Al2IrO6 [P42/mnm, No. 136]
functional: r2SCAN
shear modulus: 129 GPa
elastic modulus: 329 GPa

Th5Be4Ga2Ge2Si3 [P-6m2, No. 187]
functional: r2SCAN
shear modulus: 73 GPa
elastic modulus: 177 GPa